DFT results

## Zn4SnSiO8 [I-4], neutral O vacancy (next to 1 Si), 28-atom cell
DFT (PBEsol) results
largest shift of a host atom: 0.804 Å

## Ba2ZrSnO6 [P4/mmm], neutral Cu interstitial, 30-atom cell
DFT (PBEsol) results
largest shift of a host atom: 0.454 Å

## platinum (Pt) [#139], Hᵢ (q = 0), 27-atom supercell at -1% (001) epitaxial strain
DFT (PBE) results
largest shift of a host atom: 0.041 Å

## gallium(III) arsenide (GaAs) [#36], Hᵢ (q = 0), 32-atom supercell at +1% (10-10) epitaxial strain
DFT (PBEsol) results
largest shift of a host atom: 0.504 Å